{"formula": "rhombohedral GaIn8Mg6", "sg": "R-3", "xc": "DFT-r2SCAN", "formation energy per atom [eV atom⁻¹]": -0.06}